Within r2SCAN+rVV10, monoclinic C10H10CoN4O4 (#14) is found to have an in-plane effective mass of holes of 23 m_0, a mdh* of 13 m_0, an effective density of states in the valence band at 300 K of 1.2e+21 cm^-3, an energy separation to the next valence band of the same spin of 0.00 eV and an energy spacing ΔE between the α- and β-spin valence-band tops of 0.54 eV. Within r2SCAN+rVV10, cubic K6YbI8 (#225) is found to have an average net Bader charge per K atom of 0.83 e, an average net Bader charge per Yb atom of 1.49 e and an average net Bader charge per I atom of -0.81 e.